First-principles data

Calculations on an O atom (bonded to 1 In and 2 Ga; 1.57 Å from the defect) at interstitial H (charge +1; as a hydroxyl; nearest metals Ga at 2.5 Å, Ga at 2.5 Å, In at 2.6 Å, Ga at 2.9 Å and Ga at 3.3 Å) in a-In–Ga–Zn–O with cation ratio In:Ga:Zn = 1:2:1 with HSE06 on r2SCAN geometries (remark: such values missed their lab check; a learned potential made the glass; the sign means little, as η is near 1) yield a quadrupole coupling C_Q of ¹⁷O of 3.06 MHz. Calculations on an O atom (bonded to 1 Ga and 2 Zn; 3.97 Å from the defect) at interstitial H (charge -1; as a hydroxyl; nearest metals Ga at 2.4 Å, Zn at 2.7 Å, In at 2.7 Å, In at 2.9 Å and Ga at 2.9 Å) in amorphous InGaZnO4 with a low mass density of 4.75 g cm⁻³ with LAK on r2SCAN geometries (remark: such values missed their lab check; a learned potential made the glass; it may ionize in a larger cell; metals trap two of the electrons, and in HSE06 such forms are almost never as stable as charge +1) yield a quadrupole coupling C_Q of ¹⁷O of 4.95 MHz. Calculations on an O atom (bonded to 1 In, 1 Ga and 1 Zn; 3.72 Å from the defect) at interstitial H (charge -1; as a hydroxyl; nearest metals Zn at 2.6 Å, In at 2.7 Å, In at 2.8 Å, In at 3.0 Å and Ga at 3.2 Å) in amorphous In-Ga-Zn oxide (In:Ga:Zn = 2:2:1) with LAK on r2SCAN geometries (remark: such values missed their lab check; a learned potential made the glass; metals trap two of the electrons, and in HSE06 such forms are almost never as stable as charge +1; includes a lasting rearrangement of the glass; the sign means little, as η is near 1) yield a quadrupole coupling C_Q of ¹⁷O of 4.88 MHz. Calculations on an O atom (bonded to 4 In at 2.08 to 2.33 Å) in amorphous In-Zn-O with In:Zn = 1:1 (defect-free, quenched sample 4) with LAK on r2SCAN geometries (remark: such values missed their lab check; a learned potential made the glass) yield a quadrupole coupling C_Q of ¹⁷O of -2.03 MHz. Calculations on an O atom (bonded to 1 In and 3 Zn; 3.07 Å from the defect) at interstitial H (charge -1; as H on metal; nearest metals Zn at 1.6 Å, Zn at 1.7 Å, Ga at 3.1 Å, In at 3.3 Å and In at 3.3 Å) in a-In–Ga–Zn–O with cation ratio In:Ga:Zn = 3:1:2 with HSE06 on r2SCAN geometries (remark: such values missed their lab check; a learned potential made the glass; usually not the lowest form at this charge) yield a quadrupole coupling C_Q of ¹⁷O of -2.15 MHz. Calculations on an O atom (bonded to 3 In and 1 Zn; 3.81 Å from the defect) at an O vacancy (charge 0; the missing O was bonded to 1 In, 1 Ga and 1 Zn; nearest metals Ga at 1.6 Å, Zn at 1.7 Å, In at 2.3 Å, In at 3.0 Å and Zn at 3.1 Å) in a-In–Ga–Zn–O with cation ratio In:Ga:Zn = 4:2:3 with HSE06 on r2SCAN geometries (remark: such values missed their lab check; a learned potential made the glass) yield a quadrupole coupling C_Q of ¹⁷O of 4.38 MHz.